Simulation summary

When Sc4SnN3 (space group P63/mmc) is calculated with r²SCAN, for its lowest face, the surface energy γ is 1.45 J m-2 and the WF is 2.95 eV.

When Ti<sub>6</sub>CSe<sub>2</sub> (space group C2/m) is calculated with r²SCAN, for its lowest face, the surface energy γ is 1.16 J m-2 and the WF is 4.02 eV.